DFT results

reaction I2* → 2 I* on Mo/Si-terminated tetragonal MoSi2(110) / harmonic transition-state theory on optB88-vdW//rev-vdW-DF2 (remark: the same calculation in rev-vdW-DF2 missed its lab check on barriers; no saddle, as the path falls straight to the products; a reactant or product has no intact minimum) / base-10 logarithm of the per-site reverse rate constant in s⁻¹ at 300 °C and unit coverages: -5.4
trigonal Nb2N [P-31m], vacancy-assisted Bi migration, on Nb's site, paired with a vacancy of Nb / optB86b-vdW on r²SCAN geometries (remark: the same calculation in r2SCAN missed its lab check) / activation energy of diffusion at a fixed vacancy concentration: 2.49 eV
a-InGaO (In:Ga = 3:1), Ga atom (bonded to 5 O at 1.95 to 2.04 Å), defect-free, quenched sample 5 / LAK on r²SCAN geometries (remark: such values missed their lab check; a learned potential made the glass) / quadrupole interaction constant C_Q of the ⁷¹Ga nucleus: 15.8 MHz
aqueous conversion of [Zn(NO3)3(H2O)3]⁻ (octahedral, singlet, ligand bound by 3 O) to [Zn(NO3)3(H2O)]⁻ (octahedral, singlet, ligand bound by 5 O), balanced by liquid water; ligand, in any protonation state: nitrate / r²SCAN-D4/SMD//B3LYP-D4 with no outer waters (remark: not checked against measurements) / standard Gibbs energy change (ΔG°, 25 °C): -1.5 kJ mol⁻¹